Computed values

Bi2CdMnO6 (space group R3) by a switching path (energies and Berry phases in r2SCAN+U) => ideal switching field 41.2 MV/cm
RbTiF5 (space group Imma, #74) by a symmetry test for polarity (on r2SCAN's structure) => ideal switching field 0 MV/cm
Bi2MnTiO6 (space group P2_1, #4) by a switching path (energies and Berry phases in r2SCAN+U) => ideal switching field 6.1 MV/cm
RbGeF3 (space group Pna2_1, #33) by a switching path (energies and Berry phases in r2SCAN) => ideal switching field 14.9 MV/cm
K2BiTi2NbO9 (space group Pmm2, #25) by a switching path (energies and Berry phases in r2SCAN) => ideal switching field 10.9 MV/cm
Bi2GeSe4 (space group Cm, #8) by a switching path (energies and Berry phases in r2SCAN+D4) => ideal switching field 0.5 MV/cm
TlSe-type TlInSe2 by a symmetry test for polarity (on r2SCAN+rVV10's structure) => ideal switching field 0 MV/cm
ScSb(BO3)2 (space group R-3, #148) by a symmetry test for polarity (on r2SCAN's structure) => ideal switching field 0 MV/cm